We ran r2SCAN on La2CrReO8 (space group P-1) and found that its largest atomic moment is 2.24 μB, its magnetisation is 0.00 T and its lead of parallel spins over the best other order is -26.4 meV per magnetic atom. When MgNi₂MnO₄ (space group P2, no. 3) is calculated with r2SCAN+U, the largest atomic moment is 4.22 μB, the magnetisation is 0.30 T and the lead of parallel spins over the best other order is -69 meV per magnetic atom.